Calculated properties

## As1 Br1 Cu2 (P3m1), (11-20) surface, slab thickness = 3.5 Å
RPBE results
remark: doubtful
density of states N(E) averaged over approximately E_F ± 0.2 eV: 0.254 states/eV per atom

## Ge5 N8 Si1 (I-4), neutral interstitial N (N_i), 28-atom simulation cell
AM05 results
total spin moment m_s of the cell: 1 μB
largest single-site spin moment (m_max): 0.309 μB

## C40 chromium disilicide (P6_222), (0001) surface, slab thickness = 6.4 Å
PBEsol results
remark: doubtful
workfunction: 4.41 eV
observed: CrSi2 (P6222): work function = 3.9 eV (approximate mid-value of reported values)

## ε-Ag3Sn (Pmmn), (100) surface, 9.8 Å film
RPBE results
density of states N(E) averaged over approximately E_F ± 0.2 eV: 0.275 states/eV per atom